At the DFT (r2SCAN) level, Cu at the W(001)/TiN(001) coincidence interface (one solute atom per 0.80 nm², matched at 8:9 surface cells, rotated by 45°, TiN strained by -0.2% and -0.2%) (remark: not checked against measurements; an idealized interface, with no sites tried inside the TiN) shows a solute segregation energy to the free W fracture surface relative to a substitutional site in bulk W (negative if bound) of -2.61 eV.

At the rev-vdW-DF2 level, the band of the bend of CH bonded to two C and Ru (the 6th highest in wavenumber of 7 such; 3 modes per cell) at the reacting site after the step RuCp2 → Ru(C5H5)* + C5H5* on bare Ru(0001) (1.0 nm² cell) (remark: not checked against measurements; the product may have lower forms) shows an IR intensity per cell with the field normal to the surface of 0.2 km/mol.

At the r2SCAN ΔSCF on r2SCAN+rVV10 geometries level, a surface Al atom (bonded to 4 O, and to Br of the adsorbate; 1.6 Å below the adsorbate-free surface's top heavy atom) beside reacted HBr (split into Br (on Al) and H (on O)) on hydroxylated α-Al2O3(0001) surface with 5.1 terminal and 5.1 bridging OH groups per nm² (coverage 0.73 per nm²) (remark: its lab check passed, but had no case like this; other products may be lower) shows a XPS chemical shift of Al 2p3/2 from the substrate component of 0.53 eV, an Al 2p3/2 initial-state shift vs. the substrate line of 0.39 eV and a relaxation contribution to the Al 2p3/2 chemical shift with respect to the substrate peak of 0.14 eV.

According to DFT (r2SCAN), bcc Mo symmetric tilt Σ9 (114)/[1-10] GB with Bi solute (substituting for Mo 1.9 Å from the boundary plane, one solute atom per 0.84 nm²) (remark: this method missed its lab check) has a segregation energy relative to a substitutional site in bulk Mo (negative = favorable segregation) of -1.13 eV.

At the CCSD(T)//ωB97X-D3(BJ) level, the electron-induced heterolytic dissociation TiF4(OH2) → TiF4⁻ + H2O⁺ in the gas phase (remark: not checked against measurements; some of this molecule's thresholds have a large triples correction) shows an E_th (thermochemical, 0 K) of 11.41 eV.

According to HISS, S_O-v_O in monoclinic Ga2O3 (on the O site with 3 Ga neighbours at a mean 1.91 Å and the O site with 3 Ga neighbours at a mean 1.91 Å, net spin 0 μB at charge +2 and 1 μB at charge +1, in a metastable form at charge +2) (remark: one charge is never the lowest (negative U); the host also self-traps holes; such values missed their lab check) has a vertical luminescence energy for valence-band hole capture, initial defect charge +1 of 2.42 eV.

At the ωB97X-D3(BJ) level, the SnCl4···(CH3)2NNH2 reactant complex on the gas-phase protonolysis pathway to Sn(CH3N(CH3)NH)Cl3 + HCl (singlet) shows a H-Cl bond distance (bond that forms during the reaction) of 2.57 Å and a Mayer bond order for the hydrogen–chlorine bond established in the course of the reaction of 0.04.

At the r2SCAN+rVV10 level, the band of the skeletal bend at CH bonded to two C and Ru (mixed with the bend of CH bonded to two C and Ru; skeletal bend at Ru bonded to five C and N; the higher in wavenumber of 2 such; 2 modes per cell) at the reacting site after the step N-H* + RuCp2 → N-Ru(C5H5)* + CpH on β-Si3N4(0001) with 6.0 NH2/nm² and 6.0 NH/nm² (1.5 nm² cell) (remark: not checked against measurements; the product may have lower forms) shows an IR intensity per cell with the field normal to the surface of 0.3 km/mol.

According to DFT (r2SCAN), an In atom (bonded to 6 O; 3.99 Å from the defect) at interstitial H (charge -1; as H on metal; nearest metals Ga at 1.7 Å, In at 1.9 Å, Ga at 2.9 Å, Ga at 3.0 Å and In at 3.5 Å) in a-In-Ga-O (cation ratio In:Ga = 1:1) (remark: such values missed their lab check, which had only other elements; a learned potential made the glass; usually not the lowest form at this charge) has a ¹¹⁵In quadrupolar coupling constant C_Q of -131 MHz and an EFG asymmetry parameter η of 0.44.

At the binary-encounter-Bethe (BEB) theory on G0W0 levels//ωB97X-D3(BJ) level, gaseous IrH(PF3)2 (name: hydridobis(trifluorophosphine)iridium) (remark: not checked against measurements) shows a total ionization cross section at an incident electron energy of 10 eV of 0.362 Å², a total ionization cross section at an incident electron energy of 12 eV of 1.26 Å², a total ionization cross section at an incident electron energy of 15 eV of 2.72 Å², a total ionization cross section at an incident electron energy of 20 eV of 5.79 Å², a total ionization cross section at an incident electron energy of 30 eV of 11.5 Å² and a total ionization cross section at an incident electron energy of 50 eV of 16.9 Å².

At the r2SCAN+rVV10 level, an N atom (in C6H18N3Sn; bonded to 2 C and Sn; one of 3 alike) of the adsorbed product of the step N-H* + Sn(NMe2)4 → N-Sn(NMe2)3* + HNMe2 on α-cristobalite SiO2(101) surface with 4.9 NH2 groups per nm² (coverage 0.61 per nm²) (remark: one of several forms of this termination; the surface is metastable, as it has a lower form; the product may have lower forms) shows a N–C bond length of 1.45 Å, a N–Sn bond length of 2.03 Å and a vertical distance above the highest heavy atom of the adsorbate-free surface of 1.9 Å.

According to r2SCAN + T-matrix, a Pt_Mg center in periclase (MgO) (charge +2) (remark: not checked against measurements; the defect's scattering is probably a little low; a charged defect's resonance can depend on the cell's size) has a minimum resonant phonon-scattering frequency, sharp or broad, from the phase shifts δ(ω) of 4.6 THz.

According to RPBE//rev-vdW-DF2, the reaction TiCpCl3(g) + 5 Al(C2H5)3(g) → Al3Ti(s) + AlCp(g) + AlCl3(g) + 15 C2H4(g) + 15/2 H2(g) (remark: this method missed its lab check, putting depositions too far uphill) has a ΔE_el for the reaction of 12.26 eV, a thermodynamic driving force as ΔG of reaction at 200 °C, each gas at 1 bar of -1.20 eV, a thermodynamic driving force as ΔG of reaction at 300 °C, each gas at 1 bar of -3.55 eV and a thermodynamic driving force as ΔG of reaction at 400 °C, each gas at 1 bar of -5.88 eV.

According to hybrid DFT (HSE06), B_Ga-Ca_Ga in wurtzite GaN (charge 0, spin 1/2, about Cs symmetry) has a total boron spin population of 0.00 electrons, a total calcium spin population of 0.00 electrons, a total gallium spin population of -0.01 electrons and a total nitrogen spin population of 1.02 electrons.

According to DFT (r2SCAN), Y2O3 (#206) (bixbyite-type structure, in tension along [110], other stresses relaxed) has a volumetric strain at a tensile strain of 1% of 0.4 %, a volumetric strain at a tensile strain of 2.5% of 1.0 %, a volumetric strain at a tensile strain of 5% of 1.9 %, a volumetric strain at a tensile strain of 7.5% of 2.7 %, a volumetric strain at a tensile strain of 10% of 3.6 % and a volumetric strain at a tensile strain of 12.5% of 4.3 %.

At the transition-state theory on HSE06//r2SCAN+rVV10 with r2SCAN+rVV10's prefactor level, a single Zn adatom on bare wurtzite ZnO(10-10) (remark: the same calculation in r2SCAN+rVV10 missed its lab check on barriers) shows a rate constant k_hop(25 °C) per path, easiest direction of 470000 s⁻¹, a rate constant k_hop(100 °C) per path, easiest direction of 1.1e+07 s⁻¹, a rate constant k_hop(250 °C) per path, easiest direction of 4e+08 s⁻¹ and a rate constant k_hop(400 °C) per path, easiest direction of 3e+09 s⁻¹.

According to HSE06 ΔSCF on r2SCAN geometries, a Ga atom (with a share of the trapped electrons; neighbours O at 1.94, 1.98, 2.07 and 2.25 Å; nearest metal Zn at 2.53 Å; 1.91 Å from the defect) at an O vacancy holding one H (charge -1; as H on metal; the missing O was bonded to 1 In, 1 Ga and 2 Zn; nearest metals Zn at 1.3 Å, Ga at 1.9 Å, Zn at 1.9 Å, In at 2.6 Å and Ga at 3.2 Å) in InGaZnO4 (amorphous, quench rate = 3 K/ps) (remark: not checked against measurements; a learned potential made the glass; it may ionize in a larger cell; metals trap two of the electrons, and in HSE06 such forms are almost never as stable as charge +1; without the cell's charged background, about 0.2 eV higher per unit of positive charge) has a XPS chemical shift ΔE_b of the Ga 2p level relative to its mean in the defect-free film of -0.61 eV.

According to DD-PBE0 on HSE06 geometries, Si_B-v_B in h-BN (#194) (at the measured lattice, charge -3, spin 1/2, about C1 symmetry, nucleus: N with 2 B at 1.41 to 1.45 Å and 1 Si at 1.71 Å, 1.71 Å from the atom with the most spin) (remark: the sign means little, as η is near 1) has a C_Q(¹⁴N) of -0.42 MHz.

According to r2SCAN+rVV10, the reaction Si-O + H2 → Si-H + H-O of one molecule with one Si-O bond in Hf2Si2O5N2 with an amorphous structure (at one 1.61 Å bond picked for a low transition state, with the attacked Si bonded to 3 O and 1 N, and the leaving O to 1 Si and 1 Hf at an angle of 97° to the bond) (remark: this method missed its lab check on reaction energies; a learned potential made the glass; other bonds change too; the search is unsure in glasses with a metal; the attacked bond doesn't fully break) has a Gibbs free energy of reaction at 25 °C with each gas at 1 bar of 1.53 eV, a Gibbs free energy of reaction at 400 °C with each gas at 1 bar of 2.00 eV and a Gibbs free energy of reaction at 900 °C with each gas at 1 bar of 2.64 eV.

According to finite-field PBEsol, those unreacted Si-H bonds that were held in place (5 per cell) around the step Si-H* + MoO2Cl2 → Si-MoO2Cl* + HCl on Si(111) with 100% of its topmost atoms present as Si–H (one H each) (1.2 nm² cell) (remark: not checked against measurements; the product may have lower forms; each bond is taken as a local mode) has a sum of the infrared intensities of their stretching vibrations after the step, for light polarized along the surface normal of 25 km/mol.

At the DFT (LDA) level, barium-doped Hf0.5Zr0.5O2, monoclinic P21/c polymorph, 3.12% cation-site substitution, 1.56% of O sites vacant as compensation (clamped to the polar phase's (111) plane at +2% biaxial strain, in its own lowest orientation, one quasi-random Zr16Hf15BaO63 cell) (remark: not checked against measurements) shows a ΔE relative to the polar Pca2_1 film of -10.2 meV per formula unit.

According to hybrid DFT (HSE06), a Rh_i center in monoclinic HfO2 (#14) (charge 0, spin 1/2, about C1 symmetry, nucleus: O with 3 Hf at 2.09 to 2.23 Å and 1 Rh at 2.11 Å, 2.11 Å from the atom with the most spin) (remark: this charge is never the stable one) has a PAW-sphere p spin population of the atom of 0.044 electrons.

At the LAK on r2SCAN geometries level, an In atom (bonded to 4 O and 1 H; to 5 O without the defect; 1.99 Å from the defect) at an O vacancy holding one H (charge +1; as H on metal; the missing O was bonded to 2 In and 2 Zn; nearest metals Zn at 1.9 Å, In at 2.1 Å, In at 2.2 Å, Zn at 2.3 Å and Zn at 3.0 Å) in a-In-Zn-O (cation ratio In:Zn = 1:1) (remark: such values missed their lab check, which had only other elements; a learned potential made the glass) shows a ¹¹⁵In quadrupolar coupling constant C_Q of -151 MHz.

At the DFT (r2SCAN) level, an O atom (bonded to 3 In and 1 Zn; 3.20 Å from the defect) at an O vacancy holding two H (charge 0; as two H on metals; the missing O was bonded to 4 In; nearest metals In at 1.9 Å, In at 2.1 Å, In at 2.4 Å, In at 2.6 Å and In at 3.4 Å) in amorphous In-Zn oxide (In:Zn = 2:1) (remark: such values missed their lab check; a learned potential made the glass) shows a ¹⁷O QCC (C_Q) of 2.36 MHz and an EFG asymmetry parameter η of 0.24.